Calculated properties

Task: estimate the PBEsol+D3(BJ) result for Hg3ZnTe4 (R3m).
Answer: ΔEf 0.0 eV/atom

Task: estimate the rSCAN result for La2GeTiO6 (R-3) (remark: doubtful: it includes the strain energy of another functional's geometry).
Answer: ΔEf -3.1 eV/atom